1. ZrTiCo2Ge2 (Cm, #8): optB88-vdW (remark: doubtful: it includes the strain energy of another functional's geometry) energy of mixing from TiCoGe and ZrCoGe in the P63mc structure 0.143 meV/atom